DFT results

With r2SCAN+SOC, we obtain for a Hg-on-In substitution (Hg$_{\mathrm{In}}$) (next to 11 Ag and 1 In) in orthorhombic Ag$_{13}$In$_3$ in #38 (1-in-6 replacement) (remark: doubtful: it includes the strain energy of another functional's geometry) a substitution energy of 0.18 eV.
With r2SCAN-L, we obtain for a Ga-on-Cu substitution (Ga$_{\mathrm{Cu}}$) in tetragonal CuO$_2$Sr (1-in-8 replacement) (remark: doubtful: it includes the strain energy of another functional's geometry) a substitution energy of -1.64 eV.
With OFR2, we obtain for orthorhombic Al$_6$CaPt$_2$Sr in #38 a calculated band gap of 0.00 eV.
Calculations on monoclinic C$_6$GeSi$_8$Sn in #6 with PET-OMat-S (machine-learned potential) yield a volume of 12.9 Å³/atom.
With optPBE-vdW, we obtain for As substituting for Se (site 1 of 3) in Cd3HgSe4 in Pmn21 (1 in 16) (remark: doubtful: it includes the strain energy of another functional's geometry) a substitution energy of 1.77 eV.
With r²SCAN, we obtain for CuBSTe in I212121 (remark: doubtful: two programs disagree under PBEsol) a mean electron mass of 0.39 m_e.
Calculations on a neutral missing H atom (Va$_{\mathrm{H}}$) (site 1 of 2) in monoclinic F$_4$H$_4$O$_2$RbV in #15 (24-atom simulation cell) with r2SCAN+D3(BJ) yield a net spin moment of the cell of 3 μB and a largest spin moment on one atom of 1.578 μB.
With PBEsol, we obtain for a (101) surface slab of AgAs$_2$Sc (thickness ≈ 11 Å, indices referred to the ordered cell, Pd substituted for the outermost Ag) a calculated band gap of 0.00 eV.
With PET-OMat-S (machine-learned potential), we obtain for Tl2HgSiTe4 in I-42m an elastic constant C44 of 4.62 GPa, a Poisson's ratio (Hill average) of 0.342, a longitudinal speed of sound in a polycrystal of 2.045 km/s, a transverse speed of sound in a polycrystal of 1.001 km/s and an elastic Debye temperature of 103.9 K.
Calculations on trigonal Ge$_2$S$_3$Se$_5$Sn$_2$ in #156 with r2SCAN+D3(BJ) yield a lattice constant a of 3.650 Å and a lattice constant c of 24.23 Å.
With LDA (VWN), we obtain for orthorhombic AlCuZr in #74 a density of states within about 0.4 eV of the Fermi level of 0.964 states/eV per atom.
Calculations on tetragonal CuGa$_2$Pd$_3$ in #123 with MACE-MPA-0 (machine-learned potential) yield an energy of formation of -0.49 eV/atom.
Calculations on the (110) tetragonal SnTi$_2$V surface in #123 (4.7 Å slab) with PBEsol yield a surface energy of 1.67 J/m2.
With optB88-vdW, we obtain for a Ge-on-Mo substitution (Ge$_{\mathrm{Mo}}$) (site 1 of 2) in delta3-molybdenum mononitride (1-in-16 replacement) (remark: doubtful: it includes the strain energy of another functional's geometry) a substitution energy of 4.24 eV.
Calculations on Te substituting for Ni (site 2 of 2) in La4Ni3O8 in I4/mmm (1 in 6) with PBEsol (remark: doubtful) yield a substitution energy of 1.51 eV.
With optB86b-vdW, we obtain for a Pb-on-Si substitution (Pb$_{\mathrm{Si}}$) in tetragonal diplatinum silicide (1-in-8 replacement) a density of states within about 0.4 eV of the Fermi level of 0.275 states/eV per atom.